Calculations on Sn2CaSrTe4 (space group P2/m) with HSE06 + SOC yield a 900 K intrinsic carrier concentration of 5.8e+15 per cm³.
Calculations on spinel Fe2MnO4 (space group Fd-3m) (at 600 K) with r2SCAN+U yield a frequency below which phonons contribute 50% of κ_L of 64 cm⁻¹ and a frequency below which phonons contribute 90% of κ_L of 195 cm⁻¹.
With r²SCAN, we obtain for HgCu2SiTe2S2 (space group C2) an ε(0) of 15.4.
Calculations on CB electrons in low-temperature monoclinic BiBaO3 (space group P2_1/c) with r2SCAN + SOC (remark: The undoped crystal's own electrons and holes change the coefficient by 10 μV/K or more up to 10¹⁸ per cm³ at 300 K, up to 10¹⁹ at 600 K and up to 10²⁰ at 900 K, and the second set's often at heavier doping and lower temperature too. Those values hang on the gap, and on giving electrons and holes the same relaxation time. r2SCAN usually makes a gap too narrow. HSE06 gives these bands a gap of 0.60 eV) yield a thermopower at 600 K for a doping level of 1e+18 cm⁻³ of -76 uV/K, a thermopower at 600 K for a doping level of 1e+19 cm⁻³ of -172 uV/K and a thermopower at 600 K for a doping level of 1e+20 cm⁻³ of -140 uV/K.